Calculated properties

Q: What does LAK give for Cu$_{2}$ZnO$_{4}$ in Fd$\bar{3}$m (remark: doubtful: it includes the strain energy of another functional's geometry)?
A: The total-energy difference E − E_I41/a is -130.9 meV/atom.

Q: What does DFT-PBEsol give for ordered Hf$_{0.5}$Zr$_{0.5}$O$_{2}$ in Cmmm?
A: The total-energy difference E − E_I41/a is 30.46 meV/atom.

Q: What does hybrid DFT (HSE06) give for BaWO$_{4}$ in Cmcm (remark: doubtful: it includes the strain energy of another functional's geometry)?
A: The total-energy difference E − E_I41/a is 121.2 meV/atom.

Task: estimate the LDA (VWN) result for NbO2 in C2/m (remark: doubtful: it includes the strain energy of another functional's geometry).
Answer: total-energy difference E − E_I41/a 54.20 meV/atom

Task: estimate the AM05 result for LiLuF$_{4}$ in P2/c (remark: doubtful: it includes the strain energy of another functional's geometry).
Answer: total-energy difference E − E_I41/a 21.40 meV/atom